Simulation summary

crystal; system; method; remark; areal number density of film N to electrode Si contacts [per nm²]; shortest distance from a film nitrogen atom to an electrode silicon atom [Å]; average N(film)–Si(electrode) bond length [Å]; areal number density of film N to electrode W contacts [per nm²]; shortest distance from a film nitrogen atom to an electrode tungsten atom [Å]; average N(film)–W(electrode) bond length [Å]
shorted metal-insulator-metal capacitor with WSi2(110) electrodes and a wurtzite Al0.86B0.14N(0001) dielectric; 8 cation planes thick, ordered alloy with zigzag chains of the rarer cation, tetragonal WSi2 strained to fit the film, single domain, at the interface that the polarization points away from; r2SCAN+rVV10; "not checked against measurements; an interface reacted"; 5.4; 1.80; 1.84; 7.2; 2.29; 2.36